{"compound": "CaSrNCl", "space_group": "R3̄m", "method": "PBEsol", "remark": "doubtful", "reciprocal of the direction-averaged inverse hole effective mass [m_e]": 2.370}
{"compound": "Li2TiTeO6", "space_group": "Fm-3m", "method": "PBEsol", "remark": "doubtful", "reciprocal of the direction-averaged inverse hole effective mass [m_e]": 1.361}
{"compound": "GaAlSb2", "space_group": "I-42d", "method": "PBEsol", "reciprocal of the direction-averaged inverse hole effective mass [m_e]": 0.105, "arithmetic mean of the Voigt and Reuss shear moduli [GPa]": 30.15, "isotropic Young's modulus in the Voigt–Reuss–Hill (VRH) scheme [GPa]": 75.99, "second-order elastic constant C11 [GPa]": 81.01, "second-order elastic constant C12 [GPa]": 38.84, "second-order elastic constant C13 [GPa]": 38.78}
{"compound": "InNaSeTe", "space_group": "I2₁2₁2₁", "method": "r2SCAN", "reciprocal of the direction-averaged inverse hole effective mass [m_e]": 0.502, "arithmetic mean of the Voigt and Reuss shear moduli [GPa]": 7.11, "isotropic Young's modulus in the Voigt–Reuss–Hill (VRH) scheme [GPa]": 19.31, "polycrystalline Poisson's ratio ν (Hill average)": 0.358, "vL (polycrystal) [km s⁻¹]": 2.760}
{"compound": "Ga3PAsSb", "space_group": "C2221", "method": "r2SCAN", "reciprocal of the direction-averaged inverse hole effective mass [m_e]": 0.151}
{"compound": "Pb5ZnS6", "space_group": "P-3m1", "method": "MGGAC", "reciprocal of the direction-averaged inverse hole effective mass [m_e]": 0.193}
{"compound": "GaInScYN₄", "space_group": "Pm", "method": "TASK", "reciprocal of the direction-averaged inverse hole effective mass [m_e]": 1.132}
{"compound": "Ti₂HfPb₃O₉", "space_group": "P4mm", "method": "mBEEF", "remark": "doubtful: it relaxed to a cell whose proportions differ from the given one's by over 8%", "reciprocal of the direction-averaged inverse hole effective mass [m_e]": 0.696}
{"compound": "SiGe3S4Se4", "space_group": "Imm2", "method": "rVV10", "remark": "doubtful", "reciprocal of the direction-averaged inverse hole effective mass [m_e]": 0.939}
{"compound": "Li₂KP", "space_group": "Pmmn", "method": "TASK", "remark": "doubtful", "reciprocal of the direction-averaged inverse hole effective mass [m_e]": 0.691}
{"compound": "I₃BrCl₄", "space_group": "Pm", "method": "rVV10", "reciprocal of the direction-averaged inverse hole effective mass [m_e]": 1.552, "arithmetic mean of the Voigt and Reuss shear moduli [GPa]": 4.88, "isotropic Young's modulus in the Voigt–Reuss–Hill (VRH) scheme [GPa]": 12.91, "frequency of the highest optical mode at Γ in the computed cell [cm^-1]": 276.5, "mixing enthalpy with respect to Cm ICl and Cm BrCl [meV per atom]": 10.31, "polycrystalline Poisson's ratio ν (Hill average)": 0.323}
{"compound": "Hf₂CaSrO₆", "space_group": "Imm2", "method": "PBEsol", "reciprocal of the direction-averaged inverse hole effective mass [m_e]": 0.773, "arithmetic mean of the Voigt and Reuss shear moduli [GPa]": 70.88, "isotropic Young's modulus in the Voigt–Reuss–Hill (VRH) scheme [GPa]": 186.2, "polycrystalline Poisson's ratio ν (Hill average)": 0.314, "vL (polycrystal) [km s⁻¹]": 5.961}
{"compound": "Zn₃CdMg₂S₆", "space_group": "P3m1", "method": "PBEsol", "remark": "doubtful", "reciprocal of the direction-averaged inverse hole effective mass [m_e]": 0.632}
{"compound": "NbAlPb₂O₆", "space_group": "Fm3̄m", "method": "PBEsol", "reciprocal of the direction-averaged inverse hole effective mass [m_e]": 0.421, "arithmetic mean of the Voigt and Reuss shear moduli [GPa]": 95.57, "isotropic Young's modulus in the Voigt–Reuss–Hill (VRH) scheme [GPa]": 244.7, "second-order elastic constant C11 [GPa]": 292.0, "second-order elastic constant C12 [GPa]": 132.4, "second-order elastic constant C44 [GPa]": 107.8}
{"compound": "Zn₂KRbF₆", "space_group": "Fm3̄m", "method": "PBEsol", "remark": "doubtful", "reciprocal of the direction-averaged inverse hole effective mass [m_e]": 1.094}
{"compound": "HgMgS₂", "space_group": "Cm", "method": "r2SCAN", "remark": "doubtful", "reciprocal of the direction-averaged inverse hole effective mass [m_e]": 1.154}